| Crystal | Symmetry | Method | Result |
|---|---|---|---|
| CeNi5B2 | Immm | r2SCAN | reflectance at 450 nm 60 %; reflectance at 550 nm 63 %; reflectance at 633 nm 65 %; reflectance at 650 nm 65 % |
| MgNiIn | P21/m | r2SCAN | Ni 3d contribution to N(E_F) in states per eV per Ni atom 0.44; In 5s contribution to N(E_F) in states per eV per In atom 0.051; In 5p contribution to N(E_F) in states per eV per In atom 0.47 |
| Ca2MgIn5 | I4/mmm | r2SCAN | In 5s orbital occupancy per atom 1.3; centre of gravity of the occupied In 5s states with respect to the Fermi energy -5.14 eV; In 5p orbital occupancy per atom 2.4; centre of gravity of the occupied In 5p states with respect to the Fermi energy -2.45 eV |
| MgNi | Fd-3m | r2SCAN | ⟨q_Bader⟩(Mg) 1.42 e; ⟨q_Bader⟩(Ni) -1.42 e |
| Ni6Ga8Si | R-3 | r2SCAN | shear modulus 80.6 GPa; Young's modulus 205 GPa; Poisson's coefficient ν 0.27; crystal density 7.75 g/cc; bulk modulus −V(∂P/∂V) 148 GPa; universal anisotropy index A^U 0.14 |
| Cu2NiGeO4 | Fmm2 | HSE06 | computed E_g^dir 0.59 eV |
| Cs2NiPuO6 | C2/m | HSE06 | computed E_g^dir 2.01 eV |
| Mn3Se2S2 | P-1 | r2SCAN | Mn 3d orbital occupancy per atom 5.3; centre of gravity of the occupied Mn 3d states with respect to the Fermi energy -3.28 eV; Se 4p orbital occupancy per atom 4.8; centre of gravity of the occupied Se 4p states with respect to the Fermi energy -3.13 eV; S 3p orbital occupancy per atom 4.9; centre of gravity of the occupied S 3p states with respect to the Fermi energy -3.42 eV |
| Ta3Mo | Cmmm | r2SCAN | Drude plasma frequency 6.92 eV; r.m.s. Fermi speed 5.80 ×10⁵ m/s; λ × ρ_0 6.28 ×10⁻¹⁶ Ω m²; ħω_p,min 6.15 eV; largest intraband plasma frequency 7.51 eV; ρλ product along the best axis 5.01 ×10⁻¹⁶ Ω m² |
| Ta8Pt | I4/mmm | r2SCAN | shear modulus 82.2 GPa; Young's modulus 219 GPa; Poisson's coefficient ν 0.33; crystal density 17.2 g/cc; bulk modulus −V(∂P/∂V) 219 GPa; universal anisotropy index A^U 0.05 |
| Ti3InAl2 | P4/mmm | r2SCAN | absorption cross section per particle volume (C_abs/V) for a small sphere immersed in water, 400 to 700 nm 16 μm²/μm³; absorption cross section per particle volume (C_abs/V) for a small sphere immersed in water, 700 to 1350 nm 6.6 μm²/μm³ |
| LiCrP2O7 | P21 | r²SCAN+U | T_CW 5.2 K |